compound	space group	case	theory	result
orthorhombic Rb3Au7	Cmmm, No. 65	-	r2SCAN	energy of formation -0.31 eV per atom
Ni2Rh2Ir	C2/m	-	r²SCAN+rVV10	density 13.71 g/cm³; energy above competing phases 42 meV/atom; cohesive energy 5.79 eV/atom; states at Fermi level 1.22 per eV per atom
trigonal Al2WSiON4	P3m1, No. 156	-	r²SCAN+rVV10	bulk modulus 138 GPa
rhombohedral Bi3Se4	R-3m, No. 166	-	vdW-DF3-opt2	net moment 0.00 μB per atom
tetragonal LaZn2Al2	I4/mmm, No. 139	-	r2SCAN	net moment 0.00 μB per atom
LiFeO2	I41/amd	temperature: 300	Boltzmann equation in PET-OMat, on a structure that the potential relaxed and DFT didn't	mean width of the phonons, as a share of their frequency, at 300 K by the Boltzmann equation in a learned potential 8.56 %
tetragonal NbV3O10	P4, No. 75	-	r²SCAN+U	net moment 0.00 μB per atom
BaSr3Sc2Ta2O12	Pn-3	(310) surface	r2SCAN	surface energy 1.52 J/m²
monoclinic Hf3Zr2C2	P21/m, No. 11	-	r²SCAN, from the Fermi surface	mean plasma frequency 2.43 eV
orthorhombic Li2MgMn3GeAs2	Cmme, No. 67	-	r2SCAN	energy of formation -0.56 eV per atom
monoclinic Sr2Cu(PO4)2	C2/m, No. 12	-	Boltzmann equation in r²SCAN+U	share of the lattice thermal conductivity that is tunnelling between modes at 300 K by the Boltzmann equation in r2SCAN+U 9.07 %; mean width of the phonons, as a share of their frequency, at 300 K by the Boltzmann equation in r2SCAN+U 2.67 %
monoclinic Tl2Ti2O5	C2/m, No. 12	-	r2SCAN	density 6.66 g/cm³; energy above competing phases 38 meV/atom; cohesive energy 5.53 eV/atom
monoclinic SnGeTe2	P21/m, No. 11	-	r2SCAN	net moment 0.00 μB per atom
orthorhombic LaAlN2	P212121, No. 19	-	PBEsol	volume 13.7 Å³ per atom
Cs2Te2S	Pnma	-	HSEsol	volume 38.8 Å³ per atom
tetragonal BaSr8La3O12	P4/mmm, No. 123	-	r2SCAN	density 5.77 g/cm³; energy above competing phases 97 meV/atom; cohesive energy 5.51 eV/atom; states at Fermi level 0.22 per eV per atom